{"formula": "cubic Ti6AlSnC2", "sg": "Fm-3m", "xc": "PBEsol", "energy of formation [eV per atom]": -0.7}
{"formula": "VN", "sg": "I41md", "case": "Pb substituting for V, 1 in 18", "xc": "r²SCAN+rVV10", "net spin moment of the cell [μB]": 0.951, "largest spin moment on one atom [μB]": 0.408}